Computed values

Compound	Case	Functional	Remark	q(E_F = E_VBM), GaAs [e]	Most stable defect charge when the Fermi energy is at the bottom of the GaAs conduction band [e]
H_i near the HfO2/GaAs(001) interface with Ga termination	2.5 Å into the GaAs from interface 2, the lower cation-terminated (001) face of GaAs against HfO2, bonded to 1 As at charge +1, bonded to 1 Ga at charge -1	HISS	one site in one model; shallow levels aren't counted; its depth differs with its charge	1	-1